Simulation summary

crystal & case & method & remark & q(EF = E_VBM), GaN [e] & stable charge state at the CBM of GaN [e] \\
\hline
Si₂=S• centre in place of the Si₂=N• dangling bond near the interface of Si3N4 on the polar faces of GaN & 5.4 Å into the amorphous Si3N4 from interface 1, the Ga face, (0001), of GaN against Si3N4 & r2SCAN & one site in one model; shallow levels aren't counted & 1 & 0.00 \\